Simulation summary

Re₃Ti₅ [Pmm2, orthorhombic] by DFT-LDA -> density of electronic states g(E) within roughly 0.4 eV on either side of the Fermi level 1.217 states/eV per atom
Pt₃Zr₂S₅Se₅ [P3m1, trigonal], neutral missing Se atom (site 5 of 5), supercell of 45 atoms by r2SCAN+D3(BJ) -> calculated max. energy gap near EF 0.232 eV, calculated gap between the highest occupied and lowest unoccupied levels 0.000 eV
YPt9Ga2 [P4/mmm], neutral Ga vacancy, 24-atom cell by DFT (r2SCAN) -> avg. 1NN radial relaxation around the defect (+ outward, − inward) -0.027 Å, maximum change in position of a host atom 0.101 Å
Rb₂HOCl [P2₁/m, monoclinic] by PBEsol+D3(BJ) (remark: doubtful: it includes the strain energy of another functional's geometry) -> formation energy per atom -1.7 eV per atom
Ta₂Zn₃O₈ [C2/c, monoclinic], Cr at the Ta position, 1 in every 4 substituted by DFT (PBEsol) -> substitution energy 4.6 eV
Sc3Ru2Cu [P4/mmm], (110) surface, 6.8 Å film by hybrid DFT (HSE06) (remark: doubtful: it includes the strain energy of another functional's geometry) -> surface energy per unit area 2.0 J/m^2
Co₂RhNiMg₄Sb₄ [I222, orthorhombic] by DFT (r2SCAN) -> average volume per atom 19 A^3/atom
MgHg2Te3 [Cm] by hybrid DFT (HSE06) -> calculated max. energy gap near EF 1.061 eV, calculated gap between the highest occupied and lowest unoccupied levels 1.061 eV
Ir3PtAl4 [P4/mmm], neutral Pt vacancy, 32-atom cell by optB88-vdW -> density of electronic states g(E) within roughly 0.4 eV on either side of the Fermi level 0.225 states/eV per atom
Fe5Al4Si [P4/mmm], (110) surface, 6.0 Å film by DFT (PBEsol) -> vacuum work function 4.8 eV
Hg₃Cd₄Te₇ [R3m, rhombohedral], Mg at the Cd position (site 3 of 4), 1 in every 12 substituted by hybrid DFT (HSE06) -> calculated max. energy gap near EF 0.643 eV, calculated gap between the highest occupied and lowest unoccupied levels 0.643 eV
(010) BiCaO₂Cl surface [P2₁/m, monoclinic], d_slab = 6.1 Å by DFT-LDA -> ionization energy 5.8 eV